DFT results

Within HSE06 hybrid DFT, copper(II) sulphide in #216 is found to have a DOS within ~0.2 eV of EF of 0.679 states/eV per atom and a ⟨vF⟩ of 5.971 10⁵ m/s.
delafossite CuAlO2 in R-3m (+0.8% uniaxial strain along [11-20]) was studied in HSE06 hybrid DFT, where its calculated electronic band gap equals 3.48 eV.
the titanium zirconium vanadium carbide Ti4ZrV3C4 in #160 was studied in r2SCAN meta-GGA, where its formation energy equals -0.63 eV per atom.
K2CaGe2S4 in #12 was studied in r2SCAN meta-GGA, where its V/N equals 24.9 Å^3/atom.
B4PAs2Sb in #160 (biaxially strained by +1% in the (11-20) plane, cell otherwise fixed) was studied in DFT (PBEsol) (remark: without LO-TO splitting), where its highest Γ-point phonon frequency equals 759 1/cm.
the yttrium lutetium cobalt carbide Y3LuCo4C4 in #121 was studied in HSE06 hybrid DFT, where its calculated electronic band gap equals 0.00 eV.
Ba2MgIn3 in Cm (-0.75% biaxial strain in the (001) plane) was studied in SevenNet-l3i5 (machine-learned potential) (remark: without LO-TO splitting), where its highest Γ-point phonon frequency equals 188 1/cm.
Hf2TiCN2 in Imm2 was studied in HSE06 hybrid DFT, where its DOS within ~0.2 eV of EF equals 0.247 states/eV per atom.
GeSi2N4 in Fd-3m (at 5 GPa) was studied in HSE06+BSE, where its real part of the complex refractive index at 589 nm with excitonic effects equals 2.317.
Within DFT (PBEsol), the strontium titanium tin oxide Sr3TiSn2O9 in #164 is found to have a me* of 0.52 m_e.
Within DFT (PBEsol), the silver copper nitride AgCuN2 in #12 is found to have a mass density of 7.453 g/cm3, an average distance from each atom to its closest neighbor of 1.949 Å, a lattice parameter a of 6.236 Å, a unit-cell parameter b of 2.865 Å, a unit-cell parameter c of 5.652 Å and a β angle of the conventional unit cell of 118.3 degrees.
ScYN2 in Pmmn was studied in r2SCAN meta-GGA, where its formation energy equals -2.07 eV per atom.
TiP2O6F2 in #147 was studied in MS1, where its calculated smallest valence-to-conduction band gap at the same k-point equals 3.479 eV.
Within HSE06 hybrid DFT, SrMg2Bi2 intermetallic in #164 is found to have a calculated smallest valence-to-conduction band gap at the same k-point of 1.065 eV.
the scandium manganese silicide ScMn2Si2 in #139 was studied in MACE-MPA-0 (machine-learned potential), where its polycrystalline shear modulus in the Voigt-Reuss-Hill approximation equals 70.41 GPa, its VRH Young's modulus equals 175.1 GPa, its second-order elastic constant C11 equals 162.8 GPa, its second-order elastic constant C12 equals 86.81 GPa, its second-order elastic constant C13 equals 71.64 GPa and its second-order elastic constant C33 equals 248.4 GPa.
Within rVV10, Ti2Hg in I4/mmm is found to have a calculated electronic band gap of 0.00 eV.
RbKLiTiOF5 in #44 was studied in DD-r²SCANH+SOC, where its calculated smallest valence-to-conduction band gap at the same k-point equals 9.081 eV.
Within r2SCAN meta-GGA, Ba2ZnO2Br2 in #12 (remark: doubtful) is found to have a hole conductivity effective mass (directional harmonic mean) of 3.023 m_e.
SbS in #164 (shear strain of +2.25% between the [11-20] and [0001] directions) was studied in vdW-DF3-opt1, where its E(ε) − E(0) equals 1.070 meV/atom and its shear stress component equals 0.615 GPa.
Within r2SCAN meta-GGA, Pd3Cu intermetallic in #139 is found to have a DOS within ~0.2 eV of EF of 1.274 states/eV per atom and a ⟨vF⟩ of 2.566 10⁵ m/s.
Within DFT (PBEsol), Ag2InBS4 in #82 is found to have a me* of 0.17 m_e.
Within HSE06 hybrid DFT, Ca2HFCl2 in #115 (remark: without LO-TO splitting) is found to have a highest Γ-point phonon frequency of 951 1/cm.
Within PET-OMAD-S (machine-learned potential), Ca4NSbTe in Cmcm is found to have a lowest zone-center optical phonon frequency (negative if imaginary) of 78.27 1/cm.
Zr2CN4 in #164 was studied in DFT (PBEsol), where its lowest zone-center optical phonon frequency (negative if imaginary) equals 148.5 1/cm, its ⟨ε∞⟩ equals 7.054, its mean linear expansion coefficient α at 300 K equals 6.268 ppm/K, its in-plane (⊥ c) coefficient of linear thermal expansion at 300 K equals 6.353 ppm/K, its c-axis coefficient of thermal expansion (CTE) at 300 K equals 6.098 ppm/K and its average Grüneisen parameter at 300 K equals 1.393.